Relaxed structures from a DFT study of Au on Si's site next to interstitial Si in Si (Fd-3m)

They can include metastable forms and reference structures, such as a clean host or a free molecule. Learned potentials proposed many of the starting structures, and made any amorphous part.

A periodic cell (AuSi256, charge -1), relaxed in HSE06:
257
Lattice="-10.8781 10.8781 10.8781 10.8781 -10.8781 10.8781 10.8781 10.8781 -10.8781" pbc="T T T"
Si 8.166 10.868 -8.163
Si 10.803 8.119 -8.084
Si 6.798 9.518 -6.795
Si 12.23 9.501 -6.814
Si 9.522 12.232 -6.802
Si 9.454 6.792 -6.735
Si 10.868 5.429 -5.427
Si 8.115 8.156 -5.395
Si 13.595 8.156 -5.446
Si 5.438 10.879 -5.439
Si 10.882 10.868 -5.447
Si 9.513 4.075 -4.068
Si 6.769 6.797 -4.05
Si 12.235 6.797 -4.082
Si 4.077 9.521 -4.077
Si 9.514 9.518 -4.079
Si 6.798 12.24 -4.079
Si 5.445 2.74 -2.726
Si 10.882 2.719 -2.712
Si 16.318 2.719 -2.719
Si 8.157 5.443 -2.712
Si 13.599 5.44 -2.722
Si 5.421 8.161 -2.702
Si 10.879 8.16 -2.722
Si 2.72 10.882 -2.718
Si 8.158 10.879 -2.719
Si 5.438 13.6 -2.719
Si 2.722 16.323 -2.72
Si 4.092 1.38 -1.373
Si 9.525 1.367 -1.354
Si 14.96 1.357 -1.358
Si 20.395 1.358 -1.355
Si 6.806 4.087 -1.354
Si 12.243 4.083 -1.359
Si 4.07 6.797 -1.351
Si 9.521 6.804 -1.359
Si 1.36 9.52 -1.36
Si 6.796 9.521 -1.358
Si 4.076 12.243 -1.357
Si 6.797 14.956 -1.355
Si 1.352 14.973 -1.343
Si 10.88 0.001 0.004
Si 5.503 0.064 0.023
Si 2.727 2.728 -0.008
Si 13.6 2.72 0
Si 8.192 2.753 0.004
Si 5.44 5.441 0.004
Si 10.892 5.453 0
Si 2.718 8.16 0.002
Si 8.159 8.161 0
Si 13.596 8.157 -0.002
Si 0.001 10.88 -0.002
Si 5.437 10.882 -0.001
Si 2.717 13.604 0.003
Au 2.476 18.793 0.243
Si 9.518 -1.355 1.363
Si 14.959 -1.36 1.359
Si 4.126 -1.313 1.377
Si 1.368 1.362 1.351
Si 6.858 1.419 1.382
Si 12.24 1.362 1.361
Si 17.682 1.353 1.359
Si -1.359 4.075 1.357
Si 4.084 4.079 1.363
Si 9.541 4.102 1.363
Si 14.96 4.078 1.36
Si 1.365 6.795 1.354
Si 6.8 6.801 1.361
Si 12.243 6.804 1.363
Si 4.079 9.52 1.359
Si 9.517 9.521 1.36
Si 1.357 12.24 1.362
Si 6.792 12.243 1.359
Si 4.062 14.973 1.367
Si -1.345 20.38 1.367
Si 1.152 17.469 1.567
Si 10.877 -2.717 2.72
Si 16.319 -2.718 2.719
Si 2.722 0 2.714
Si 8.166 0.004 2.73
Si 13.599 -0.001 2.719
Si 0.004 2.715 2.715
Si 5.443 2.727 2.73
Si 10.882 2.723 2.722
Si 16.32 2.712 2.714
Si -2.717 5.436 2.716
Si 2.722 5.438 2.72
Si 8.161 5.443 2.722
Si 13.6 5.438 2.721
Si 0.013 8.158 2.706
Si 5.438 8.16 2.719
Si 10.877 8.161 2.721
Si 2.721 10.88 2.719
Si 8.151 10.881 2.714
Si -0.01 13.585 2.73
Si 5.429 13.606 2.715
Si 2.68 16.243 2.794
Si 9.514 -4.077 4.078
Si 14.956 -4.074 4.076
Si 6.797 -1.365 4.08
Si 12.237 -1.357 4.08
Si 4.074 1.358 4.08
Si 9.525 1.361 4.087
Si 14.957 1.358 4.078
Si 1.362 4.075 4.078
Si 6.8 4.086 4.087
Si 12.24 4.081 4.083
Si 17.678 4.072 4.072
Si -1.338 6.796 4.057
Si 4.081 6.798 4.08
Si 9.519 6.801 4.083
Si -4.073 9.512 4.072
Si 1.365 9.517 4.076
Si 6.797 9.518 4.078
Si -1.365 12.226 4.084
Si 4.079 12.237 4.083
Si 9.511 12.239 4.072
Si 1.352 14.894 4.143
Si 6.793 14.961 4.076
Si 4.062 17.669 4.064
Si 10.875 -5.435 5.436
Si 16.31 -5.435 5.44
Si 8.159 -2.717 5.441
Si 13.597 -2.717 5.439
Si 5.438 -0.001 5.436
Si 10.883 0.003 5.446
Si -2.716 2.716 5.435
Si 2.722 2.72 5.441
Si 8.162 2.723 5.443
Si 13.6 2.717 5.438
Si 0.003 5.436 5.436
Si 5.442 5.444 5.446
Si 10.882 5.443 5.444
Si 16.321 5.428 5.432
Si -2.686 8.155 5.405
Si 2.722 8.158 5.439
Si 8.156 8.161 5.438
Si 0.004 10.871 5.44
Si 5.44 10.878 5.439
Si 10.867 10.882 5.432
Si -2.722 13.596 5.441
Si 5.429 16.322 5.431
Si 2.717 13.554 5.483
Si -4.021 6.777 6.74
Si 9.511 -6.792 6.798
Si 14.951 -6.792 6.792
Si 6.792 -4.079 6.794
Si 12.236 -4.077 6.797
Si 4.077 -1.362 6.793
Si 9.52 -1.36 6.8
Si 1.36 1.353 6.794
Si 6.798 1.359 6.797
Si 12.238 1.365 6.805
Si -1.353 4.072 6.798
Si 4.079 4.081 6.8
Si 9.522 4.083 6.805
Si 14.953 4.078 6.8
Si 1.362 6.797 6.797
Si 6.804 6.799 6.805
Si 12.246 6.807 6.797
Si -1.353 9.512 6.792
Si 4.082 9.516 6.801
Si 9.517 9.514 6.8
Si -4.079 12.238 6.798
Si 1.358 12.209 6.828
Si 6.8 12.237 6.799
Si 4.079 14.954 6.799
Si -5.376 8.136 8.095
Si 10.867 -8.152 8.154
Si 8.151 -5.434 8.155
Si 13.593 -5.437 8.158
Si 5.437 -2.719 8.155
Si 10.879 -2.718 8.16
Si 2.72 -0.002 8.154
Si 8.158 -0.001 8.157
Si 0.005 2.712 8.155
Si 5.438 2.72 8.157
Si 10.882 2.728 8.169
Si -2.713 5.428 8.154
Si 2.721 5.44 8.16
Si 8.166 5.443 8.169
Si 0.001 8.155 8.158
Si 5.443 8.159 8.161
Si 10.884 8.161 8.158
Si -2.699 10.885 8.152
Si 2.722 10.86 8.176
Si 8.161 10.877 8.159
Si 6.797 -6.798 9.519
Si 12.235 -6.799 9.514
Si 4.079 -4.079 9.517
Si 9.517 -4.08 9.516
Si 1.36 -1.36 9.517
Si 6.796 -1.362 9.516
Si -1.359 1.358 9.519
Si 4.077 1.357 9.516
Si 9.514 1.359 9.518
Si 1.359 4.078 9.516
Si 6.798 4.076 9.518
Si -6.752 6.781 9.471
Si -1.36 6.796 9.514
Si 4.081 6.8 9.518
Si 9.534 6.791 9.535
Si -4.059 9.531 9.505
Si 1.358 9.509 9.527
Si 6.804 9.516 9.521
Si -7.067 9.25 9.786
Si 8.156 -8.158 10.875
Si 5.438 -5.438 10.877
Si 10.877 -5.441 10.875
Si 8.159 -2.72 10.875
Si 0.001 -0.001 10.877
Si 5.421 -0.018 10.876
Si -2.719 2.717 10.875
Si 2.719 2.72 10.875
Si 8.114 2.676 10.881
Si -5.439 5.445 10.876
Si -0.002 5.438 10.875
Si 5.441 5.44 10.876
Si 10.803 5.364 10.917
Si -2.712 8.166 10.871
Si 2.721 8.157 10.88
Si 8.165 8.156 10.881
Si -10.872 10.878 10.876
Si 5.443 10.876 10.877
Si 6.8 -4.081 12.235
Si 4.07 -1.369 12.24
Si 9.522 -1.361 12.233
Si 6.769 1.33 12.239
Si 1.358 1.362 12.235
Si 9.454 4.015 12.245
Si -1.364 4.081 12.235
Si 4.078 4.083 12.233
Si -4.078 6.807 12.23
Si 1.356 6.804 12.232
Si 6.801 6.797 12.24
Si 5.44 -2.724 13.596
Si 2.715 0.001 13.596
Si 8.158 -0.007 13.594
Si -0.003 2.723 13.594
Si 5.431 2.719 13.594
Si -2.724 5.443 13.593
Si 8.146 5.429 13.608
Si 2.719 5.453 13.584
Si -5.439 8.161 13.592
Si 4.073 1.367 14.95
Si 1.357 4.102 14.935
Si 4.084 -4.083 14.957
Si 1.356 -1.355 14.957
Si 6.787 4.075 14.962
Si 2.727 -2.712 16.309
Si 5.445 0.006 16.296
Si -2.724 2.723 16.314
Si 2.716 2.753 16.283
Si 1.337 1.419 17.618
Si 4.092 -1.347 17.656
Si 2.697 0.064 18.973
Si 1.342 -1.313 20.349

A periodic cell (AuSi256, charge -1), relaxed in HSE06:
257
Lattice="-10.8781 10.8781 10.8781 10.8781 -10.8781 10.8781 10.8781 10.8781 -10.8781" pbc="T T T"
Si 8.161 10.87 -8.162
Si 10.802 8.133 -8.087
Si 6.795 9.518 -6.796
Si 12.234 9.504 -6.816
Si 9.519 12.235 -6.804
Si 9.458 6.792 -6.742
Si 10.882 10.871 -5.451
Si 10.868 5.43 -5.43
Si 8.116 8.156 -5.401
Si 13.594 8.156 -5.446
Si 5.437 10.878 -5.439
Si 9.513 4.075 -4.071
Si 6.77 6.798 -4.053
Si 12.235 6.797 -4.083
Si 4.076 9.52 -4.077
Si 9.515 9.518 -4.083
Si 6.798 12.238 -4.08
Si 5.448 2.742 -2.723
Si 10.885 2.722 -2.715
Si 16.316 2.722 -2.721
Si 8.16 5.447 -2.715
Si 13.6 5.441 -2.724
Si 5.422 8.161 -2.703
Si 10.879 8.162 -2.724
Si 2.719 10.881 -2.716
Si 8.16 10.878 -2.721
Si 5.438 13.598 -2.719
Si 4.107 1.381 -1.359
Si 9.53 1.371 -1.356
Si 14.959 1.36 -1.359
Si 6.809 4.092 -1.356
Si 12.244 4.085 -1.36
Si 4.07 6.798 -1.351
Si 9.523 6.806 -1.36
Si 6.797 9.521 -1.359
Si 4.077 12.242 -1.357
Si 1.342 14.964 -1.342
Au 2.208 18.526 -0.09
Si 10.881 0.003 0.004
Si 16.319 0 0
Si 5.555 0.117 0.039
Si 2.73 2.73 -0.007
Si 13.6 2.722 0.001
Si 19.029 2.725 -0.003
Si 8.213 2.775 -0.001
Si 5.441 5.443 0.004
Si 10.899 5.461 -0.001
Si 2.715 8.16 0.001
Si 8.159 8.162 0.001
Si 13.595 8.157 -0.002
Si 5.438 10.881 0
Si 2.713 13.6 0.002
Si 8.163 13.591 -0.003
Si 1.364 1.367 1.348
Si 9.521 -1.354 1.363
Si 4.179 -1.259 1.357
Si 12.241 1.363 1.362
Si 17.678 1.357 1.36
Si 6.893 1.455 1.39
Si 4.084 4.083 1.364
Si 9.553 4.115 1.365
Si 14.958 4.08 1.362
Si 1.363 6.797 1.355
Si 6.801 6.803 1.362
Si 12.246 6.809 1.366
Si 4.077 9.52 1.357
Si 9.518 9.52 1.362
Si 1.353 12.237 1.361
Si 6.795 12.24 1.36
Si 4.064 14.965 1.364
Si -1.354 20.383 1.364
Si 1.105 17.423 1.599
Si 10.878 -2.717 2.72
Si 16.317 -2.719 2.718
Si 2.72 -0.004 2.697
Si 8.172 0.009 2.731
Si 13.598 -0.002 2.717
Si 0.002 2.718 2.714
Si 5.447 2.734 2.731
Si 10.883 2.725 2.724
Si 16.318 2.716 2.718
Si -2.719 5.438 2.718
Si 2.721 5.44 2.72
Si 8.162 5.446 2.724
Si 13.6 5.44 2.724
Si 0.01 8.158 2.708
Si 5.436 8.16 2.717
Si 10.878 8.162 2.724
Si 2.719 10.879 2.718
Si 8.154 10.881 2.718
Si -0.015 13.585 2.726
Si 5.43 13.601 2.716
Si 2.693 16.242 2.791
Si 9.515 -4.078 4.077
Si 14.955 -4.075 4.076
Si 6.792 -1.364 4.068
Si 12.237 -1.358 4.08
Si 4.074 1.355 4.068
Si 9.528 1.362 4.09
Si 14.956 1.356 4.077
Si 1.36 4.077 4.077
Si 6.8 4.09 4.09
Si 12.24 4.081 4.086
Si 17.675 4.077 4.078
Si -1.342 6.797 4.061
Si 4.08 6.8 4.081
Si 9.519 6.802 4.086
Si -4.075 9.513 4.077
Si 1.362 9.517 4.076
Si 6.794 9.518 4.077
Si -1.366 12.226 4.084
Si 4.078 12.235 4.082
Si 9.515 12.237 4.078
Si 1.352 14.898 4.136
Si 6.794 14.96 4.074
Si 4.064 17.674 4.062
Si 10.874 -5.436 5.436
Si 16.309 -5.436 5.441
Si 8.155 -2.716 5.433
Si 13.597 -2.718 5.439
Si 5.435 -0.002 5.429
Si 10.884 0.002 5.447
Si -2.718 2.717 5.436
Si 2.722 2.718 5.433
Si 8.161 2.723 5.444
Si 13.598 2.713 5.437
Si -5.435 5.436 5.442
Si 0.002 5.437 5.436
Si 5.44 5.446 5.447
Si 10.88 5.442 5.447
Si -2.692 8.154 5.413
Si 2.72 8.159 5.439
Si 8.151 8.16 5.437
Si 0.002 10.871 5.441
Si 5.438 10.877 5.439
Si -2.723 13.595 5.441
Si 5.431 16.322 5.427
Si 2.715 13.556 5.477
Si 9.512 -6.794 6.799
Si 14.952 -6.792 6.794
Si 6.793 -4.078 6.791
Si 12.235 -4.077 6.797
Si 4.076 -1.362 6.791
Si 9.516 -1.362 6.796
Si 1.36 1.355 6.791
Si 6.795 1.357 6.793
Si 12.237 1.362 6.807
Si -1.356 4.075 6.799
Si 4.076 4.078 6.796
Si 9.519 4.081 6.808
Si 14.952 4.072 6.796
Si -4.036 6.796 6.762
Si 1.36 6.797 6.797
Si 6.8 6.799 6.807
Si 12.244 6.806 6.801
Si -6.79 9.529 6.791
Si -1.354 9.514 6.794
Si 4.08 9.516 6.802
Si 9.51 9.514 6.796
Si -4.08 12.238 6.8
Si 1.358 12.211 6.825
Si 6.798 12.238 6.798
Si 4.078 14.956 6.795
Si -5.389 8.165 8.126
Si 10.872 -8.154 8.154
Si 8.151 -5.434 8.154
Si 13.593 -5.437 8.158
Si 5.435 -2.721 8.152
Si 10.875 -2.719 8.157
Si 2.717 -0.003 8.152
Si 8.153 -0.006 8.154
Si 0.004 2.714 8.154
Si 5.432 2.715 8.154
Si 10.876 2.719 8.17
Si -2.716 5.434 8.154
Si 2.719 5.438 8.157
Si 8.157 5.438 8.17
Si 13.592 5.429 8.156
Si 0.001 8.155 8.158
Si 5.44 8.159 8.162
Si 10.867 8.154 8.156
Si -2.699 10.888 8.155
Si 2.721 10.862 8.175
Si 8.158 10.878 8.159
Si 9.51 -9.512 9.52
Si 6.793 -6.794 9.517
Si 12.235 -6.798 9.515
Si 4.077 -4.078 9.516
Si 9.515 -4.08 9.516
Si 1.36 -1.36 9.516
Si 6.793 -1.365 9.515
Si 12.235 -1.359 9.517
Si -1.356 1.355 9.517
Si 4.073 1.355 9.515
Si 9.506 1.351 9.517
Si -4.074 4.072 9.52
Si 1.358 4.078 9.516
Si 6.789 4.068 9.517
Si -6.726 6.751 9.455
Si -1.361 6.797 9.515
Si 4.079 6.797 9.517
Si 9.524 6.783 9.536
Si -4.059 9.547 9.519
Si 1.358 9.51 9.527
Si 6.801 9.517 9.521
Si -7.133 9.185 9.938
Si 10.867 -10.867 10.879
Si 5.435 -5.436 10.877
Si 10.876 -5.44 10.875
Si 8.156 -2.721 10.876
Si 0.002 -0.003 10.877
Si 5.413 -0.025 10.875
Si 10.874 -0.001 10.876
Si 2.717 2.718 10.876
Si 8.095 2.657 10.877
Si 10.779 5.341 10.919
Si -5.429 5.429 10.879
Si -0.002 5.438 10.875
Si 5.437 5.436 10.876
Si -2.711 8.17 10.871
Si 2.72 8.155 10.879
Si 8.16 8.153 10.88
Si 9.516 -6.8 12.235
Si 6.798 -4.08 12.237
Si 4.066 -1.372 12.242
Si 9.518 -1.362 12.234
Si 6.757 1.319 12.241
Si 1.358 1.36 12.237
Si 9.431 3.993 12.24
Si -1.362 4.078 12.235
Si 4.076 4.08 12.234
Si -4.074 6.804 12.226
Si 1.356 6.803 12.233
Si 6.797 6.794 12.239
Si 4.079 9.517 12.236
Si 5.438 -2.723 13.6
Si 2.715 0 13.6
Si 8.154 -0.009 13.596
Si -0.003 2.721 13.596
Si 5.429 2.716 13.596
Si -2.723 5.442 13.592
Si 8.145 5.425 13.604
Si 2.718 5.45 13.586
Si -5.445 8.16 13.575
Si 1.357 4.098 14.939
Si 4.083 -4.082 14.963
Si 1.356 -1.355 14.963
Si 4.072 1.365 14.955
Si 6.786 4.075 14.962
Si 2.726 -2.711 16.315
Si -0.004 0.006 16.32
Si 5.441 0.003 16.304
Si -2.723 2.723 16.314
Si 2.714 2.748 16.291
Si 1.356 1.405 17.64
Si 2.725 0.051 19.004
Si 1.311 -1.286 20.334

A periodic cell (AuSi256, charge -1), relaxed in DD-r2SCAN (8.5% exact exchange):
257
Lattice="-10.8755 10.8755 10.8755 10.8755 -10.8755 10.8755 10.8755 10.8755 -10.8755" pbc="T T T"
Si 8.163 10.866 -8.16
Si 10.804 8.117 -8.086
Si 6.795 9.516 -6.793
Si 12.226 9.5 -6.812
Si 9.518 12.229 -6.8
Si 9.455 6.79 -6.737
Si 10.864 5.427 -5.425
Si 8.115 8.154 -5.396
Si 13.591 8.154 -5.444
Si 5.436 10.876 -5.437
Si 10.878 10.866 -5.445
Si 9.51 4.074 -4.067
Si 6.769 6.796 -4.05
Si 12.232 6.795 -4.08
Si 4.075 9.518 -4.076
Si 9.511 9.516 -4.077
Si 6.796 12.236 -4.077
Si 5.443 2.74 -2.725
Si 10.878 2.718 -2.711
Si 16.313 2.719 -2.718
Si 8.155 5.442 -2.711
Si 13.595 5.439 -2.721
Si 5.42 8.159 -2.702
Si 10.875 8.158 -2.72
Si 2.718 10.879 -2.716
Si 8.155 10.876 -2.718
Si 5.436 13.597 -2.718
Si 2.72 16.318 -2.719
Si 4.09 1.383 -1.372
Si 9.522 1.367 -1.353
Si 14.955 1.357 -1.357
Si 20.389 1.359 -1.355
Si 6.803 4.086 -1.353
Si 12.239 4.082 -1.358
Si 4.069 6.795 -1.35
Si 9.518 6.802 -1.358
Si 1.359 9.517 -1.359
Si 6.794 9.518 -1.357
Si 4.074 12.24 -1.356
Si 6.795 14.952 -1.355
Si 1.35 14.969 -1.343
Si 0.003 0.001 -0.002
Si 10.876 0.001 0.004
Si 5.492 0.056 0.021
Si 2.724 2.728 -0.006
Si 8.186 2.75 0.004
Si 13.596 2.719 0.001
Si 19.029 2.72 -0.002
Si 5.437 5.439 0.004
Si 10.887 5.451 0.001
Si 2.716 8.158 0.002
Si 8.156 8.159 0.001
Si 13.592 8.155 -0.001
Si 0 10.877 -0.001
Si 5.434 10.879 0
Si 2.715 13.601 0.003
Si 8.156 13.592 -0.002
Au 2.491 18.806 0.227
Si 9.515 -1.355 1.363
Si 14.954 -1.36 1.359
Si 4.117 -1.319 1.38
Si 1.366 1.361 1.352
Si 6.85 1.414 1.38
Si 12.236 1.361 1.362
Si 17.676 1.353 1.36
Si -1.36 4.075 1.358
Si 4.082 4.079 1.363
Si 9.536 4.099 1.362
Si 14.955 4.077 1.36
Si 1.363 6.794 1.355
Si 6.798 6.8 1.361
Si 12.239 6.803 1.363
Si 4.077 9.517 1.359
Si 9.514 9.518 1.36
Si 1.356 12.237 1.362
Si 6.79 12.24 1.36
Si 4.061 14.969 1.368
Si -1.346 20.375 1.368
Si 1.168 17.483 1.55
Si 5.437 -2.716 2.715
Si 10.873 -2.716 2.72
Si 16.314 -2.717 2.718
Si 2.72 0.001 2.715
Si 8.162 0.004 2.73
Si 13.594 -0.001 2.718
Si 0.003 2.714 2.715
Si 5.441 2.726 2.73
Si 10.878 2.722 2.722
Si 16.315 2.712 2.715
Si -2.717 5.435 2.716
Si 2.72 5.436 2.72
Si 8.158 5.441 2.722
Si 13.596 5.437 2.721
Si 0.011 8.156 2.707
Si 5.435 8.158 2.718
Si 10.873 8.159 2.721
Si 2.719 10.877 2.718
Si 8.149 10.879 2.715
Si -0.011 13.582 2.729
Si 5.427 13.602 2.715
Si 2.678 16.243 2.789
Si 9.511 -4.076 4.078
Si 14.952 -4.073 4.075
Si 6.795 -1.364 4.08
Si 12.233 -1.357 4.08
Si 4.073 1.359 4.08
Si 9.521 1.36 4.086
Si 14.952 1.358 4.077
Si 1.36 4.075 4.078
Si 6.797 4.085 4.086
Si 12.236 4.079 4.083
Si 17.672 4.071 4.073
Si -1.34 6.795 4.058
Si 4.079 6.797 4.08
Si 9.516 6.799 4.082
Si -4.072 9.51 4.071
Si 1.363 9.515 4.075
Si 6.794 9.516 4.077
Si -1.365 12.224 4.083
Si 4.077 12.234 4.082
Si 9.508 12.236 4.072
Si 1.351 14.894 4.139
Si 6.79 14.957 4.075
Si 4.061 17.665 4.064
Si 10.871 -5.434 5.435
Si 16.305 -5.434 5.439
Si 8.156 -2.716 5.441
Si 13.593 -2.716 5.438
Si 5.436 -0.001 5.436
Si 10.879 0.003 5.445
Si -2.717 2.715 5.435
Si 2.72 2.72 5.441
Si 8.159 2.722 5.442
Si 13.596 2.716 5.437
Si 0.002 5.435 5.435
Si 5.44 5.442 5.445
Si 10.878 5.442 5.443
Si 16.316 5.428 5.432
Si -2.689 8.153 5.408
Si 2.72 8.156 5.438
Si 8.153 8.159 5.437
Si 0.003 10.868 5.439
Si 5.437 10.875 5.438
Si 10.864 10.88 5.432
Si -2.722 13.593 5.44
Si 5.427 16.317 5.431
Si 2.715 13.553 5.479
Si -4.026 6.777 6.744
Si 9.508 -6.791 6.797
Si 14.947 -6.79 6.791
Si 6.79 -4.078 6.793
Si 12.232 -4.076 6.796
Si 4.074 -1.362 6.792
Si 9.516 -1.36 6.799
Si 1.358 1.353 6.793
Si 6.796 1.359 6.796
Si 12.234 1.364 6.804
Si -1.355 4.071 6.797
Si 4.077 4.08 6.799
Si 9.518 4.082 6.803
Si 14.948 4.077 6.798
Si 1.361 6.796 6.796
Si 6.801 6.798 6.804
Si 12.241 6.805 6.796
Si -1.353 9.51 6.791
Si 4.08 9.514 6.8
Si 9.513 9.512 6.798
Si -4.079 12.236 6.797
Si 1.357 12.207 6.825
Si 6.797 12.235 6.798
Si 4.077 14.95 6.798
Si -5.383 8.136 8.102
Si 10.864 -8.15 8.153
Si 8.149 -5.433 8.154
Si 13.589 -5.436 8.156
Si 5.434 -2.718 8.153
Si 10.875 -2.718 8.158
Si 2.718 -0.002 8.153
Si 8.155 -0.001 8.156
Si 0.003 2.712 8.154
Si 5.436 2.719 8.156
Si 10.878 2.726 8.167
Si -2.714 5.428 8.153
Si 2.719 5.439 8.158
Si 8.163 5.442 8.167
Si 0 8.153 8.156
Si 5.44 8.157 8.159
Si 10.879 8.159 8.156
Si -2.698 10.882 8.15
Si 2.72 10.859 8.174
Si 8.158 10.875 8.158
Si 6.794 -6.796 9.517
Si 12.23 -6.797 9.512
Si 4.077 -4.078 9.515
Si 9.514 -4.079 9.514
Si 1.359 -1.36 9.515
Si 6.794 -1.361 9.514
Si -1.359 1.358 9.517
Si 4.075 1.357 9.514
Si 9.511 1.359 9.517
Si 1.358 4.077 9.514
Si 6.795 4.075 9.517
Si -6.758 6.777 9.476
Si -1.36 6.794 9.512
Si 4.079 6.798 9.517
Si 9.53 6.789 9.533
Si -4.055 9.529 9.504
Si 1.357 9.508 9.525
Si 6.801 9.513 9.519
Si -7.052 9.263 9.77
Si 5.435 -5.437 10.875
Si 10.873 -5.439 10.873
Si 8.156 -2.719 10.873
Si 0 -0.001 10.875
Si 5.42 -0.017 10.874
Si 2.717 2.719 10.873
Si 8.115 2.678 10.879
Si -5.438 5.443 10.874
Si -0.002 5.437 10.873
Si 5.439 5.439 10.874
Si 10.804 5.368 10.916
Si -2.711 8.163 10.87
Si 2.719 8.155 10.878
Si 8.162 8.154 10.879
Si 5.44 10.873 10.876
Si 6.798 -4.08 12.233
Si 4.069 -1.368 12.237
Si 9.518 -1.361 12.23
Si 6.769 1.332 12.237
Si 1.357 1.361 12.233
Si 9.455 4.018 12.243
Si -1.365 4.08 12.233
Si 4.076 4.082 12.23
Si -4.078 6.805 12.228
Si 1.355 6.803 12.23
Si 6.798 6.795 12.237
Si 5.437 -2.723 13.593
Si 2.714 0.001 13.593
Si 8.155 -0.007 13.591
Si -0.004 2.722 13.591
Si 5.429 2.718 13.591
Si -2.725 5.442 13.591
Si 8.143 5.427 13.605
Si 2.717 5.451 13.582
Si 4.071 1.367 14.947
Si 1.356 4.099 14.934
Si 4.082 -4.082 14.954
Si 1.355 -1.355 14.954
Si 6.785 4.074 14.959
Si 2.724 -2.712 16.305
Si 5.443 0.007 16.292
Si -2.724 2.722 16.31
Si 2.714 2.75 16.283
Si 4.09 -1.346 17.649
Si 1.338 1.414 17.619
Si 2.697 0.056 18.977
Si 1.338 -1.319 20.352
